Simulation summary

## Cr3Si-type Mo3Sn, Ir_Sn, 1 in 8
r²SCAN+SOC results
substitution energy: -0.4 eV

## L12 Pt3In in Pm-3m, Au substituting for Pt, 1 in 24
r2SCAN meta-GGA results
density of states within about 0.4 eV of the Fermi level: 0.648 states/eV per atom

## hafnium zirconium selenide Hf2ZrSe4 in P1, triclinic
PET-MAD-S 1.6 (machine-learned potential) results
volume: 22 Å³/atom

## intermetallic Ag3Cu in P4/nmm, tetragonal
MACE-MPA-0 (machine-learned potential) results
formation energy: 0.0 eV/atom

## gold cobalt sulfide AuCoS2 in R-3m, rhombohedral
HSE12s results
calculated band gap: 1.6 eV

## rhombohedral Ni3C, Al_Ni, 16.7% Al
HISS results
density of states within about 0.4 eV of the Fermi level: 0.236 states/eV per atom

## TiSn3SSe7 in P3m1, Sc substituting for Ti, 1 in 4
DFT-LDA results
remark: doubtful: it includes the strain energy of another functional's geometry
substitution energy: -1.1 eV

## ordered Ta0.5Nb2.5W in I4/mmm, tetragonal
HISS results
calculated band gap: 0.0 eV

## indium gallium aluminum phosphide In4Ga2AlP7 in Cm, monoclinic
DD-r²SCANH results
calculated widest gap near the Fermi level: 2.140 eV
calculated gap between filled and empty levels: 2.140 eV

## LaYCu4O8 in I-4
r2SCAN meta-GGA results
density: 6.319 g/cm³
mean distance to the nearest neighbour: 1.964 Å
lattice constant a: 5.759 Å
lattice constant c: 9.667 Å
mean distance from La to its 8 nearest neighbours: 2.507 Å
mean distance from Y to its 8 nearest neighbours: 2.386 Å

## vanadium tin sulfide VSnS4 in Pmn21, orthorhombic
rVV10 results
net magnetic moment: 0.1 μB/atom

## Mg2CuAl in P4mm, (110) surface, 8.5 Å film
r²SCAN+rVV10 results
remark: doubtful: it includes the strain energy of another functional's geometry
surface energy: 1.0 J/m2

## ordered CoIn0.2Al0.8 in P4/mmm, tetragonal
HSE06 hybrid DFT results
density of states within about 0.2 eV of the Fermi level: 0.241 states/eV per atom

## SnGe2Si9 in R3, rhombohedral, N_Ge (site 2 of 2), 1 in 8
DD-r²SCANH results
calculated widest gap near the Fermi level: 0.739 eV
calculated gap between filled and empty levels: 0.739 eV
net spin moment of the cell: 1 μB
largest spin moment on one atom: 0.249 μB

## Sr2ZnPAs in Cmc21, orthorhombic, (110) slab, 8.2 Å film
HISS results
electron affinity: 1.7 eV

## Pb3SeTe2 in Immm, (001) surface, 20.1 Å film
HSE06 hybrid DFT results
electron affinity: 4.2 eV